First-principles data

crystal	symmetry	method	remark	result
In4TeSe2S	P3m1	DFT-LDA	doubtful: the gap is so narrow that the bands may be crossed or inverted	calculated VBM–CBM gap 0.11 eV
KBiHf2O6	Amm2	DFT (PBEsol)	-	theoretical density 8.249 g/cm3; mean nearest-neighbour (NN) spacing 2.136 angstrom; unit-cell edge length a 8.260 angstrom; lattice constant b 5.772 angstrom; c 5.920 angstrom; ⟨dNN⟩ (Bi site, 11-fold coordination) 2.798 angstrom